| compound | system | method | remark | result |
|---|---|---|---|---|
| atomic Cl adsorbed on Ru(0001), with a full layer of H in fcc hollows | coverage 0.99 per nm² | RPA@PBEsol//r2SCAN+rVV10 | not checked against measurements | E_ads (negative for stable adsorption) -1.92 eV |
| GaMe3 adsorbed on α-cristobalite SiO2(101) with 4.9 Si-CH3 per nm² | molecular adsorption, coverage 0.61 nm⁻² | rev-vdW-DF2//r2SCAN+rVV10 | not checked against measurements | E_ads (negative for stable adsorption) -0.35 eV |
| HBr adsorbed on β-Si3N4(0001) with 6.0 F and 6.0 NH per nm² | coverage 0.67 per nm², intact | RPBE-D3//r2SCAN+rVV10 | not checked against measurements | E_ads (negative for stable adsorption) -0.23 eV |
| BH2F on Mo(111) | - | RPBE//rev-vdW-DF2 | the same calculation in rev-vdW-DF2 missed its lab check | adsorption energy (negative values indicate binding) -1.31 eV; formation energy relative to BH3(g), HF(g) and H2(g) -2.62 eV |
| H2O adsorbate on Si(111) with a complete Si–CH3 termination layer | molecular adsorption, coverage 0.87 nm⁻² | RPBE-D3//r2SCAN+rVV10 | not checked against measurements | E_ads (negative for stable adsorption) -0.12 eV |
| CH4 on the hydroxylated (0001) face of alpha-phase Al2O3 bearing 15.3 bridging OH nm⁻² | molecular adsorption, coverage 0.73 nm⁻² | RPA+rSE@PBEsol//r2SCAN+rVV10 | not checked against measurements | E_ads (negative for stable adsorption) -0.14 eV |
| SiMe3Cl adsorbed on hydroxylated monoclinic HfO2(001), with 7.6 bridging OH per nm² | coverage 0.95 per nm², intact | rev-vdW-DF2//r2SCAN+rVV10 | not checked against measurements; at best metastable, as a reacted form is lower in r2SCAN+rVV10 | E_ads (negative for stable adsorption) -0.54 eV |